Simulation summary

Task: estimate the r²SCAN+rVV10 result for Al2Br8Pu (C2/c).
Answer: theoretical band gap 0.73 eV